When H2 adsorbed on hydroxylated monoclinic ZrO2(-111), with 4.5 bridging OH per nm², carrying the product of Ru(C6H6)(chd) → Ru(C6H6)* + chd (1.33 nm² cell) is calculated with r2SCAN+rVV10, the minimum H(molecule)–Zr(surface) distance is 2.57 Å and the adsorbate net charge from Bader analysis is 0.00 e.